First-principles data

tetragonal Mn-Rh-Pd-In compound MnRhPdIn [I-4m2, #119]
functional: r²SCAN
mean Bader basin volume (Mn): 11.4 Å³
mean Bader basin volume (Rh): 18.4 Å³
mean Bader basin volume (Pd): 17.7 Å³
mean Bader basin volume (In): 15.1 Å³

V6FeRu [Cmmm]
functional: r²SCAN
mean Bader basin volume (V): 11.3 Å³
mean Bader basin volume (Fe): 15.0 Å³
mean Bader basin volume (Ru): 19.3 Å³

Sc3Zr3RuBi2 [P-62m]
functional: r²SCAN
mean Bader basin volume (Sc): 12.5 Å³
mean Bader basin volume (Zr): 20.6 Å³
mean Bader basin volume (Ru): 32.2 Å³
mean Bader basin volume (Bi): 35.2 Å³

Sr2B5O9Cl [Pnn2]
functional: r²SCAN
mean Bader basin volume (Sr): 17.4 Å³
mean Bader basin volume (B): 1.4 Å³
mean Bader basin volume (O): 14.4 Å³
mean Bader basin volume (Cl): 33.5 Å³

orthorhombic strontium platinum iridium nitride (Sr2PtIrN2) [Pmmm, #47]
functional: r²SCAN
mean Bader basin volume (Sr): 17.3 Å³
mean Bader basin volume (Pt): 25.8 Å³
mean Bader basin volume (Ir): 26.4 Å³
mean Bader basin volume (N): 12.6 Å³

cubic Co-Pd-Cu compound CoPd6Cu [Fm-3m, #225]
functional: r²SCAN
mean Bader basin volume (Co): 11.1 Å³
mean Bader basin volume (Pd): 15.2 Å³
mean Bader basin volume (Cu): 11.1 Å³

monoclinic K3SbO4 [P2/c, #13]
functional: r²SCAN
mean Bader basin volume (K): 18.9 Å³
mean Bader basin volume (Sb): 9.8 Å³
mean Bader basin volume (O): 15.7 Å³

triclinic C30H24CdN4O8 [P-1, #2]
functional: r2SCAN+rVV10
mean Bader basin volume (N): 13.1 Å³
mean Bader basin volume (H): 5.4 Å³
mean Bader basin volume (Cd): 14.9 Å³
mean Bader basin volume (C): 9.5 Å³
mean Bader basin volume (O): 17.5 Å³

Na2SmBiSe4 [P2/m]
functional: r2SCAN+rVV10
mean Bader basin volume (Na): 9.6 Å³
mean Bader basin volume (Sm): 18.6 Å³
mean Bader basin volume (Bi): 23.2 Å³
mean Bader basin volume (Se): 37.3 Å³

orthorhombic Sc-Ga compound Sc3Ga5 [Pnma, #62]
functional: r²SCAN
mean Bader basin volume (Sc): 12.0 Å³
mean Bader basin volume (Ga): 21.7 Å³

tetragonal Ba-Au-In compound Ba2AuIn [P4/mmm, #123]
functional: r²SCAN
mean Bader basin volume (Ba): 29.7 Å³
mean Bader basin volume (Au): 39.8 Å³
mean Bader basin volume (In): 42.2 Å³

monoclinic Ho2NBr3 [C2/m, #12]
functional: r2SCAN+rVV10
mean Bader basin volume (Ho): 15.1 Å³
mean Bader basin volume (N): 16.9 Å³
mean Bader basin volume (Br): 33.9 Å³

orthorhombic magnesium scandium indium sulfide (MgScInS4) [Imma, #74]
functional: r²SCAN
mean Bader basin volume (Mg): 5.6 Å³
mean Bader basin volume (Sc): 10.1 Å³
mean Bader basin volume (In): 19.0 Å³
mean Bader basin volume (S): 29.6 Å³

rhombohedral Ti-Rh-Cu compound Ti3Rh4Cu [R-3m, #166]
functional: r²SCAN
mean Bader basin volume (Ti): 9.1 Å³
mean Bader basin volume (Rh): 18.5 Å³
mean Bader basin volume (Cu): 12.2 Å³

tetragonal Cr-Fe-Pt compound CrFe2Pt [P4/mmm, #123]
functional: r²SCAN
mean Bader basin volume (Cr): 10.3 Å³
mean Bader basin volume (Fe): 11.5 Å³
mean Bader basin volume (Pt): 19.4 Å³

tetragonal strontium iridium palladium antimonide (Sr2IrPd3Sb4) [P-4m2, #115]
functional: r²SCAN
mean Bader basin volume (Sr): 19.3 Å³
mean Bader basin volume (Ir): 25.5 Å³
mean Bader basin volume (Pd): 22.4 Å³
mean Bader basin volume (Sb): 25.2 Å³